Computed values

compound; symmetry; case; functional; result
Ti2IrRhNi2Al2; P-4m2; neutral Ti-on-Al antisite, 32-atom cell, from the pure elements; MACE-MPA-0 (machine-learned potential); formation enthalpy 0.92 eV
Zr2TiGa2; P4/mbm; (100) surface, 10.5 Å film; r²SCAN; total magnetic moment per atom 0.49 μB per atom